Simulation summary

According to DFT (r2SCAN), SnCsClIBr (No. 123) (-1.2% uniaxial deformation along [100]) has a c-axis length of 22.17 Å, a ρ of 4.026 g/cm³, a mean NN distance of 3.119 Å, a shortest bond length from Sn to its first coordination sphere of 2.726 Å, a d_max from Sn to its first coordination shell of 3.052 Å and an average lateral strain of 0.149 %.